DFT results

| formula | space group | case | theory | remark | result |
|---|---|---|---|---|---|
| Al5InP3As3 | Pm | - | PBEsol | - | mass per unit volume 3.507 g/cc; mean nearest-neighbour distance 2.409 Å; a-axis length 6.896 Å; cell parameter along the b axis 3.990 Å; c-axis lattice parameter 9.765 Å; lattice parameter β (conventional cell) 90.03 deg |
| Pb2Ti2P3F3 | P2/m | Si substituting for P (site 1 of 2), 1 in 9 | LDA | doubtful | average DOS within approximately ±0.4 eV of the Fermi level 0.439 states/eV per atom |
| AlVC2 | P63mc | (10-10) surface, 5.7 Å film | PBEsol | - | IP 5.2 eV |
| chromium nitride | I4/mmm | - | PBEsol | doubtful | average DOS within approximately ±0.4 eV of the Fermi level 0.632 states/eV per atom |
| ScIn2GaO6 | P-6m2 | - | PBE | - | lowest optical phonon frequency at Γ (imaginary shown as negative) 75.45 cm^-1; mean electronic dielectric constant ε∞ 4.676; long-wavelength index of refraction (isotropic average) 2.163 |
| CuCoAl2 | P4/mmm | - | LDA | - | a-axis length 2.816 Å; c-axis lattice parameter 5.909 Å; mass per unit volume 6.254 g/cc; mean nearest-neighbour distance 2.454 Å; closest atom–atom distance 2.428 Å |
| ordered InTe0.5S0.5 | Pmn21 | (100)-oriented surface, 4.2 Å thick film | PBEsol | - | γ_surf 0.2 J/m2 |
| ordered Hg0.5Zn0.5Se | R3m | - | RPBE | - | calculated energy gap between occupied and unoccupied states 0.000 eV |
| ordered MgS0.5Se0.5 | P3m1 | - | PET-OMAD-S (machine-learned potential) | - | mean atomic volume 24 Å3/atom |
| beta-nickel monoaluminide | - | - | RPBE | - | average DOS within approximately ±0.2 eV of the Fermi level 0.415 states/eV per atom; mean Fermi speed 6.973 10⁵ m/s |
| ordered Mg0.2Cd0.2Hg0.6S | Imm2 | (100)-oriented surface, 8.3 Å thick film | r²SCAN | - | mean nearest-neighbour distance 2.466 Å; film thickness t from the outermost nuclear positions 6.736 Å; closest atom–atom distance 2.388 Å |
| ordered Hf0.5Zr0.5Se3 | Pm | isolated sheet, 2-layer-thick film | PBE+D3(BJ) | - | electron work function 5.2 eV |
| Ni3RuSi8 (nickel ruthenium silicide) | Pm-3m | - | PET-OMat-S (machine-learned potential) | - | bulk modulus K 156 GPa |
| Hf5ZrN6 (hafnium zirconium nitride) | C2/m | (100)-oriented surface, 14.5 Å thick film | r²SCAN | - | calculated bandgap 0.0 eV |
| CSiO4 | I41md | Ga substituting for C, 12.5% Ga | mBJ | - | calculated largest gap near EF 3.413 eV; calculated energy gap between occupied and unoccupied states 0.469 eV |
| Rb2TeBr5Cl | I4mm | - | r²SCAN | - | mean electronic dielectric constant ε∞ 3.661; long-wavelength index of refraction (isotropic average) 1.913 |